First-principles data

Crystal; Space group; System; Method; Remark; E_form [eV]
Ta₂Mo₃; No. 166; neutral V_Mo defect (next to 4 Mo and 4 Ta), 35-atom host supercell, Ta-rich regime; r²SCAN+SOC; doubtful: it includes the strain energy of another functional's geometry; 3.95
ordered Cs₀.₅Rb₀.₅NaSe; No. 99; neutral Naᵢ defect, relative to the pure elements, supercell of 24 atoms; PET-OMat-S (machine-learned potential); -; 1.49
MnFe2Co3Ni6; P2/m; neutral Fe-on-Co antisite (next to 2 Co, 2 Fe, 2 Mn and 6 Ni), 24-atom cell, from the pure elements; hybrid DFT (HSE06); doubtful: it includes the strain energy of another functional's geometry; 0.41
Sr₂MgIr₄Ge₃; No. 115; neutral Cᵢ defect, relative to the pure elements, supercell of 30 atoms; hybrid DFT (HSE06); doubtful: it includes the strain energy of another functional's geometry; 1.69
Ti2C; P-3m1; neutral C interstitial, 27-atom cell, Ti-rich; rMS-RPBEl; doubtful: it includes the strain energy of another functional's geometry; 0.21
Hf2Ta2SSe7; P3m1; neutral Ta interstitial, 36-atom cell, from the pure elements; HSE06+D3(BJ); doubtful: it includes the strain energy of another functional's geometry; 0.93
Ti₂PdCu₂; No. 129; neutral Ti_Pd defect, relative to the pure elements, supercell of 40 atoms; GAM; doubtful: it includes the strain energy of another functional's geometry; 1.85
YbNi₄P₂; No. 136; neutral V_Ni defect, relative to the pure elements, supercell of 28 atoms; DFT (LDA); doubtful: it includes the strain energy of another functional's geometry; 1.86
Al₇P₂As₅; No. 8; neutral V_As defect (site 4 of 5), relative to the pure elements, supercell of 42 atoms; hybrid DFT (HSE06); doubtful: it includes the strain energy of another functional's geometry; 4.49
ZrTiV2Si8; P1; neutral V vacancy (10-fold site), 36-atom cell, from the pure elements; PET-OMat-S (machine-learned potential); -; 1.85
KRuTeO6; P312; neutral O vacancy, 27-atom cell, from the pure elements; hybrid DFT (HSE06); "not the ground state; doubtful: it includes the strain energy of another functional's geometry"; 2.06
antimony telluride iodide; No. 12; neutral Te_Sb defect, relative to the pure elements, supercell of 36 atoms; HSE06+D3(BJ); doubtful: it includes the strain energy of another functional's geometry; 1.09
ordered Mg₀.₅Hg₀.₂₅Zn₀.₂₅Te; No. 6; neutral Mgᵢ defect, relative to the pure elements, supercell of 32 atoms; MS2; doubtful: it includes the strain energy of another functional's geometry; -0.47
Ag12Ga3Sn; P4/mmm; neutral Ag vacancy (site 2 of 5), 32-atom cell, from the pure elements; DFT (r2SCAN); -; 0.50
Ba₄Ga₃Ge; No. 25; neutral V_Ga defect (site 2 of 3), relative to the pure elements, supercell of 32 atoms; DFT (PBEsol); -; 1.14
Zr6RhAl2; P-62m; neutral H interstitial, 27-atom cell, from the pure elements; vdW-DF3-opt2; doubtful: it includes the strain energy of another functional's geometry; -0.78
Sb₂Te₅; -; neutral Sb_Te defect (4-fold site) in a sheet, 35-atom host supercell, Sb-rich regime; PET-OMat-S (machine-learned potential); -; 0.27
LaPd₈Cu₄; No. 12; neutral Pd_Cu defect, relative to the pure elements, supercell of 26 atoms; DFT (r2SCAN); -; 0.31
YSc₂Rh₃; No. 123; neutral Rh_Y defect, relative to the pure elements, supercell of 24 atoms; DFT (r2SCAN); -; 1.95
MgAu₆In; No. 187; neutral Inᵢ defect, relative to the pure elements, supercell of 24 atoms; DFT (r2SCAN); doubtful; 1.84
Sr2Mg5In3; P-4m2; neutral In-on-Sr antisite, 30-atom cell, from the pure elements; hybrid DFT (HSE06); doubtful: it includes the strain energy of another functional's geometry; 1.50
Hg₇Se₃Te₄; No. 8; neutral V_Se defect (site 1 of 3), relative to the pure elements, supercell of 42 atoms; DFT (LDA); doubtful: it includes the strain energy of another functional's geometry; 1.79
Ba₈Pt₃Pd₂; No. 12; neutral V_Pd defect, relative to the pure elements, supercell of 26 atoms; hybrid DFT (HSE06); doubtful: it includes the strain energy of another functional's geometry; 0.87
Cs2ZnS2; Ibam; neutral Cs vacancy, 30-atom cell, from the pure elements; hybrid DFT (HSE06); doubtful: it includes the strain energy of another functional's geometry; 3.03
Zn₇S₅SeTe; No. 160; neutral V_Zn defect (site 6 of 7), relative to the pure elements, supercell of 42 atoms; r²SCAN+D3(BJ)-ATM; doubtful: it includes the strain energy of another functional's geometry; 3.95
BaSbAsO₆; No. 149; neutral Hᵢ defect, relative to the pure elements, supercell of 27 atoms; DFT (LDA); doubtful: it includes the strain energy of another functional's geometry; 0.76
Fr₃Cu₃As₂; No. 166; neutral V_Cu defect, relative to the pure elements, supercell of 32 atoms; DFT (r2SCAN); -; 0.67
ordered Hf₀.₂₅Zr₀.₇₅Sb₀.₅P₀.₅; No. 156; neutral Hf_Sb defect (next to 3 Hf and 3 Zr), relative to the pure elements, supercell of 32 atoms; DFT (r2SCAN); -; 4.92
WCr₂; No. 227; neutral Cr_W defect, 24-atom host supercell, Cr-rich regime; DFT (r2SCAN); doubtful; 1.23
Ca₂Rh₃AlSi₄; No. 115; neutral V_Ca defect, relative to the pure elements, supercell of 30 atoms; DFT (r2SCAN); -; 3.57
Ga₄Al₃Sb₇; No. 1; neutral V_Al defect (site 1 of 2), relative to the pure elements, supercell of 28 atoms; DFT (r2SCAN); -; 2.78
CaAu₆Si₂; No. 123; neutral Si_Au defect (8-fold site), relative to the pure elements, supercell of 36 atoms; DFT (r2SCAN); -; 0.89